Calculated properties

At the r2SCAN meta-GGA level, the (110) facet of Zr2Co3Si4 [#64] (film thickness 4.8 Å) shows a mean distance to the nearest neighbour of 2.326 Å, a distance between the film's outermost nuclei of 3.963 Å and a shortest distance between two atoms of 2.182 Å.
According to SevenNet-l3i5 (machine-learned potential), the (110) facet of gallium niobate (GaNbO4) [#109] (film thickness 7.0 Å) has a surface energy of 0.75 J/m2.
At the SevenNet-0 (machine-learned potential) level, Hf6CuZn5 [#71] (remark: without LO-TO splitting) shows a highest zone-center phonon frequency of 152 cm-1.
According to r2SCAN+D3(BJ), S substituting for Se (site 4 of 7) in NbW3Se7Te [P3m1] (1 in 21) has a substitution energy of -0.55 eV.
According to r2SCAN+rVV10, CaLaFeSnO6 [#7] (remark: not the ground state) has a largest spin moment on one atom of 4.061 μB.
According to vdW-DF3-opt2, the (100) facet of SrNiAgGe [#129] (film thickness 7.9 Å) has a density of states within about 0.2 eV of the Fermi level of 0.520 states/eV per atom.
At the HISS+SOC level, the (010) surface of WRuCu2Al6 [Amm2] (6.4 Å film) shows a calculated band gap of 0.00 eV.
At the HSE06 hybrid DFT level, the (010) facet of In3GaN2As2 [#8] (film thickness 9.6 Å) shows an ionization energy of 5.36 eV.
At the r2SCAN+D3(BJ) level, S_O in SrScPO [#26] (sublattice concentration 1/8) shows a substitution energy of 2.83 eV.
According to DFT (PBEsol), LaRuPd2Al4 [R-3m] has a density of states within about 0.4 eV of the Fermi level of 0.423 states/eV per atom.
At the HSE06+D3 level, Pd2PtNiS8 [#12] shows a mean distance from Pt to its 6 nearest neighbours of 2.359 Å and a mean distance from Pd to its 6 nearest neighbours of 2.360 Å.
At the HISS level, the (100) facet of Li2EuGeS4 [#121] (film thickness 6.5 Å) shows a largest spin moment on one atom of 6.929 μB.